Computed values

When Pt5Si3 in Pbam, orthorhombic is calculated with r²SCAN, from the Fermi surface, the average plasma frequency ωp is 3.68 eV.
We ran r²SCAN, from the Fermi surface on Li2In3Ge3 in Imm2, orthorhombic and found that its average plasma frequency ωp is 4.00 eV.
When Bi3InTe4 in Pm, monoclinic is calculated with r²SCAN+rVV10, from the Fermi surface, the average plasma frequency ωp is 0.98 eV.
We ran r²SCAN, from the Fermi surface on Hf4ZrAl3C7 in P63/mmc, hexagonal and found that its average plasma frequency ωp is 3.06 eV.
We ran r²SCAN, from the Fermi surface on Sc4Mo3 in R-3, rhombohedral and found that its average plasma frequency ωp is 1.57 eV.
We ran r²SCAN, from the Fermi surface on YTe in Cmcm, orthorhombic and found that its average plasma frequency ωp is 2.60 eV.
We ran PBEsol, from the Fermi surface on Pb5InTe4 in I4/mmm and found that its average plasma frequency ωp is 4.35 eV.
When CuZn3C2 in P3m1, trigonal is calculated with r²SCAN, from the Fermi surface, the average plasma frequency ωp is 6.14 eV.
When Sn4Sb in I41/a, tetragonal is calculated with r²SCAN, from the Fermi surface, the average plasma frequency ωp is 3.47 eV.
When HfAl2Si in I4/mmm, tetragonal is calculated with r²SCAN, from the Fermi surface, the average plasma frequency ωp is 5.29 eV.
When BiCu3S4 in Pmn21, orthorhombic is calculated with r²SCAN, from the Fermi surface, the average plasma frequency ωp is 2.14 eV.
We ran r²SCAN+rVV10, from the Fermi surface on BiGeO4 in I41/a and found that its average plasma frequency ωp is 1.83 eV.
When Ag3Au2Sb in P-62m, hexagonal is calculated with r²SCAN+rVV10, from the Fermi surface, the average plasma frequency ωp is 6.48 eV.
When CdIn3Sn2 in P4/mmm is calculated with r²SCAN, from the Fermi surface, the average plasma frequency ωp is 8.28 eV.
When InSb2O6 in P-31m, trigonal is calculated with r²SCAN+rVV10, from the Fermi surface, the average plasma frequency ωp is 3.10 eV.
We ran r²SCAN, from the Fermi surface on LuTaC2 in R-3m, rhombohedral and found that its average plasma frequency ωp is 3.57 eV.
When AcTe2S in Cmcm, orthorhombic is calculated with r²SCAN+rVV10, from the Fermi surface, the average plasma frequency ωp is 6.38 eV.
We ran r²SCAN, from the Fermi surface on K2MgSb in P4/nmm, tetragonal and found that its average plasma frequency ωp is 2.20 eV.
When Hf2CSe MAX phase is calculated with r²SCAN, from the Fermi surface, the average plasma frequency ωp is 3.21 eV.
When YSbTe4 in P4mm, tetragonal is calculated with r²SCAN, from the Fermi surface, the average plasma frequency ωp is 5.08 eV.
We ran r²SCAN, from the Fermi surface on Pt4Zn3Al in I4/mmm, tetragonal and found that its average plasma frequency ωp is 6.78 eV.
When SrAg6Al4Ge2O12 in C2/m, monoclinic is calculated with r²SCAN, from the Fermi surface, the average plasma frequency ωp is 3.66 eV.
We ran r²SCAN+rVV10, from the Fermi surface on In3Te2Se2 in C2/m, monoclinic and found that its average plasma frequency ωp is 3.46 eV.
We ran r²SCAN, from the Fermi surface on Hf14Zr2C9 in P3m1, trigonal and found that its average plasma frequency ωp is 2.63 eV.
We ran r²SCAN, from the Fermi surface on FeCoP2 in Pmn21, orthorhombic and found that its average plasma frequency ωp is 3.13 eV.
We ran r²SCAN, from the Fermi surface on Cu5Te4 in Pmm2, orthorhombic and found that its average plasma frequency ωp is 3.99 eV.
When KBaNb2O5F in P4/mmm is calculated with r²SCAN, from the Fermi surface, the average plasma frequency ωp is 3.92 eV.
We ran r²SCAN, from the Fermi surface on Bi5In2O12 in C2/m and found that its average plasma frequency ωp is 1.36 eV.
We ran r²SCAN, from the Fermi surface on Pt3Al4Si4 in Ibam, orthorhombic and found that its average plasma frequency ωp is 3.13 eV.
When LuS in P-6m2, hexagonal is calculated with r²SCAN, from the Fermi surface, the average plasma frequency ωp is 3.02 eV.
We ran r²SCAN, from the Fermi surface on CsHfZr3As2Te4 in Pm, monoclinic and found that its average plasma frequency ωp is 2.91 eV.
We ran r²SCAN+rVV10, from the Fermi surface on Rb3AgAu3 in Cmcm, orthorhombic and found that its average plasma frequency ωp is 3.43 eV.